Crystal & Symmetry & System & measured & Theory & Remark & Total (electronic + ionic) dielectric constant \\
\hline
TiSiC$_2$ & R3m, #160 & biaxially strained by +1% in the (0001) plane & - & r2SCAN & - & 18 \\
Cs$_2$NaI$_3$ & P$\bar{3}$m1, #164 & - & - & PBEsol & - & 7 \\
WMoO$_6$ & Amm2, #38 & at 1.5 GPa & - & PBE & - & 174 \\
YLuSi2O7 & C2 & at 1.5 GPa & - & PBEsol & - & 9 \\
α-quartz beryllium fluoride & - & - & - & PBEsol & - & 4 \\
hafnium titanate & Pmc2$_1$, #26 & biaxially strained by -1.5% in the (100) plane & unstrained HfTiO4 (phase not stated): static permittivity = 34.6 (ceramic, furnace-cooled (low) form) & PBEsol & - & 17 \\
BaNaAgSnSe4 & C2 & - & - & r2SCAN+D3(BJ) & - & 12 \\
LiNaClBr & R3m, #160 & - & - & PBEsol & - & 9 \\
trigonal K$_3$NaCr$_2$O$_8$ & - & -1% [0001] uniaxial strain & - & PBE & - & 11 \\
InGaAl2N4 & P-42m & - & - & PBE & - & 10 \\
h-BN-type magnesia & - & +2.25% strain along the [0001] axis, no transverse cell relaxation & unstrained MgO (cubic, Fm-3m): static permittivity = 9.65 (298 K) & PBE & - & 9 \\
sodium hydride & Fm$\bar{3}$m, #225 & - & - & PBE+D4 & - & 9 \\
sphalerite zinc telluride & - & biaxially strained by -1.5% in the (001) plane & unstrained ZnTe (cubic, F-43m): static permittivity = 10.4 (300 K) & PBE & doubtful & 12 \\
Ba$_2$TiSnO$_6$ & Fm$\bar{3}$m, #225 & - & - & PBEsol & - & 31 \\
Mg2TiHfO6 & R3 & on the lattice of Mg2TiGeO6 & - & PBEsol & - & 14 \\
GeSi$_3$O$_8$ & Cmmm, #65 & (001) biaxial strain, ε$_∥$ = +1.6%, ε$_⊥$ = 0 & - & PBEsol & - & 13 \\